Computed values

1. W6Cu7 (R-3m): PET-OMat-S (machine-learned potential) average volume per atom 13.5 Å3/atom
2. LaBi2O4Cl (P4/mmm), biaxial ε∥ = +1%, (001) plane: PBEsol+D3(BJ)-ATM strain energy per atom 2.343 meV per atom, direction-averaged in-plane stress σip (positive for tension) 2.199 GPa
3. Hf2MnNi3 (R-3m): r2SCAN net magnetic moment μ 0.52 Bohr magnetons per atom
4. Sc2MnCuSi4 (Amm2): PET-OMat-S (machine-learned potential) (remark: without LO-TO splitting) highest-frequency Γ mode without LO–TO splitting 454 cm^-1